Calculated properties

formula  symmetry  system  functional  remark  surface energy [J m-2]
Ga3KMg5  Cmcm  (001) facet  r2SCAN meta-GGA  perhaps lowered by a distortion  0.53
BaCoN2Sr  C2/m  (11-1) facet  r2SCAN meta-GGA  -  0.55
orthorhombic CaO3Zr  -  (001) facet  r2SCAN meta-GGA  -  1.31
Ga2MoTi3  P-3m1  (0001) facet  GGA-PBEsol  -  2.29